Sr2Au6Zn3 in R-3c; r²SCAN; mean density of states in a window of roughly ±0.4 eV centred on EF: 0.344 states/eV per atom